Calculated properties

| Crystal | Symmetry | Theory | Incompressibility [GPa] | experiment |
|---|---|---|---|---|
| Hg5Te4Se | I-4 | r2SCAN+rVV10 | 45 | - |
| InZnAsTe | #24 | r2SCAN+rVV10 | 55 | - |
| ScHf5N6 | C2/m | DFT (r2SCAN) | 271 | - |
| Ti2SrO5 | #5 | DFT (r2SCAN) | 137 | - |
| Ni3Se4O10Cl2 | #12 | r2SCAN+U | 49 | - |
| HfVSi | I4/mmm | DFT (r2SCAN) | 150 | - |
| In7Y | #225 | DFT (r2SCAN) | 50 | - |
| Co2Fe8Si | #12 | DFT (r2SCAN) | 184 | - |
| Rb2SeCl6 | #225 | DFT (r2SCAN) | 15 | - |
| α-yttrium pyrosilicate | - | DFT (r2SCAN) | 137 | Y2Si2O7 (γ, P21/c): bulk modulus = 112 GPa (ceramic) |
| Sc5GeS5 | #12 | DFT (r2SCAN) | 83 | - |
| MgAl2 | Fd-3m | DFT (r2SCAN) | 69 | - |